Calculated properties

Task: estimate the r²SCAN result for orthorhombic EuPt in Cmcm.
Answer: magnetization M 3.43 μB per atom

Task: estimate the LDA result for monoclinic MnBPb in P2_1/m (moments alternating up-down-up-down).
Answer: magnetization M 0.00 μB per atom